Computed values

HSE06 run on Li3Au3H4F2 (Cm) finished: frequency of the highest optical mode at Γ in the computed cell = 2193 cm^-1
SCAN+rVV10 run on ScTaO4 (I-4m2) finished: mean atomic volume = 13 Å^3/atom
r2SCAN+rVV10 run on 1T-titanium ditelluride finished: average DOS within approximately ±0.4 eV of the Fermi level = 0.464 states/eV per atom
PET-OMat-S (machine-learned potential) run on magnesium mercury selenide MgHgSe2 (P-4m2, no. 115), biaxial ε∥ = +3.6%, (001) plane finished: lowest ω_opt(Γ) (< 0 if imaginary) = 44.30 cm^-1, lattice thermal conductivity at 300 K, averaged over x, y and z = 1.766 W m⁻¹ K⁻¹, κ_lat ⊥ c at 300 K = 2.064 W m⁻¹ K⁻¹, κL,c(300 K) = 1.168 W m⁻¹ K⁻¹, mean phonon thermal conductivity κph at 300 K, excluding phonon-isotope scattering = 1.784 W m⁻¹ K⁻¹
r2SCAN+D3(BJ) run on CdIn2TeSSe2 (P1, no. 1) finished: mean atomic volume = 30 Å^3/atom
PET-MAD-S 1.6 (machine-learned potential) run on yttrium zirconium phosphide YZrP2 (R-3m, no. 166) finished: ΔHf = -1.7 eV atom⁻¹
r2SCAN run on barium calcium zinc oxide BaCa2ZnO4 (Cmmm, no. 65) finished: ΔHf = -2.5 eV atom⁻¹
vdW-DF-C09 run on lanthanum silver arsenide LaAgAs (P-6m2, no. 187) finished: ΔHf = -0.8 eV atom⁻¹
PBEsol run on Mg2Zn2SeS3 (C2, no. 5) finished: mean atomic volume = 22 Å^3/atom
HISS run on Mg2Cd2Hg2TeS5 (C2), +3% uniaxial strain along [010] finished: lowest ω_opt(Γ) (< 0 if imaginary) = 26.52 cm^-1
HISS run on magnesium platinum silicide Mg2PtSi (P63/mmc, no. 194) finished: average DOS within approximately ±0.2 eV of the Fermi level = 0.160 states/eV per atom
PBEsol run on calcium chromium molybdenum oxide Ca2CrMoO8 (I-4m2, no. 119) finished: transverse sound velocity vt of the polycrystalline aggregate = 2.863 km/s, Debye temperature (elastic) = 395.5 K